Calculated properties

- crystalline V3MoC4 on ZrO2, with 2 interfacial O atoms per nm²: r²SCAN (remark: a learned potential made the glass; this method failed its lab check) eWF 3.856 eV
- Y3In on amorphous HfO2: r²SCAN (remark: a learned potential made the glass; this method failed a lab check: effective work function on HfO₂) eWF 3.259 eV